{"compound": "As₃BN₄", "space_group": "P4̄3m, #215", "system": "on the lattice of In3BN4", "method": "SOGGA", "lowest optical phonon at the zone centre (negative if imaginary) [cm⁻¹]": -201.1}
{"compound": "tantalum tin selenide TaSn₃Se₈", "space_group": "P2/m, #10", "method": "rVV10", "volume [Å³ per atom]": 26.5}
{"compound": "Pb₃Si₂C₃", "space_group": "Fmm2, #42", "method": "r2SCAN", "density of states within about 0.2 eV of the Fermi level [states/eV per atom]": 0.570}
{"compound": "Ru-Co-Al compound Ru₂CoAl₄", "space_group": "R3̄m, #166", "method": "r2SCAN", "density of states within about 0.2 eV of the Fermi level [states/eV per atom]": 0.491}
{"compound": "magnesium cadmium mercury telluride Mg₂Cd₂HgTe₅", "space_group": "Imm2, #44", "system": "-1.6% biaxial strain in the (100) plane", "method": "MACE-MPA-0 (machine-learned potential)", "energy relative to the unstrained cell [meV/atom]": 3.252, "mean in-plane stress, positive in tension [GPa]": -0.903}
{"compound": "Y2PdAg", "space_group": "P4/mmm", "system": "+2% biaxial strain in the (110) plane, other dimensions held", "method": "PBEsol", "density of states within about 0.2 eV of the Fermi level [states/eV per atom]": 0.788, "mean in-plane stress, positive in tension [GPa]": 3.389}
{"compound": "Ti₄AlO₂S", "space_group": "P6̄m2, #187", "method": "PBEsol", "energy of formation [eV per atom]": -1.74}
{"compound": "Na₂TeBr₄I₂", "space_group": "C2/m, #12", "method": "r2SCAN", "mean electron mass [electron masses]": 0.78}
{"compound": "Cu₃In₃SiSe₈", "space_group": "P4̄, #81", "method": "optPBE-vdW", "theoretical smallest direct gap [eV]": 0.221}
{"compound": "strontium osmium iridium selenide SrOsIrSe₆", "space_group": "P312, #149", "method": "r2SCAN", "remark": "doubtful: it relaxed to a cell whose proportions differ from the given one's by over 8%", "lowest optical phonon at the zone centre (negative if imaginary) [cm⁻¹]": -26.13}
{"compound": "potassium thorium copper sulfide K₂ThCu₂S₄", "space_group": "C2/m, #12", "method": "N12", "remark": "without LO-TO splitting", "top optical phonon [cm⁻¹]": 309}
{"compound": "calcium peroxide", "space_group": "C2/c, #15", "system": "+1% uniaxial strain along [010]", "method": "r2SCAN", "volume [Å³ per atom]": 12.4}